First-principles data

PBE+D3(BJ) run on LaOI (space group P4/nmm), sheet, 2 layers finished: ionization energy = 6.5 eV
DFT (r2SCAN) run on Ga2Al3Sb5 (space group Cm), (11-20) surface, 8.7 Å film finished: ionization energy = 5.0 eV
hybrid DFT (HSE06) run on magnesium aluminium hydride (space group #164), two-dimensional structure, 2L finished: ionization energy = 8.6 eV
DFT (PBE) run on MgV2O6 (space group C2/m), (010) surface, 3.5 Å film finished: ionization energy = 7.4 eV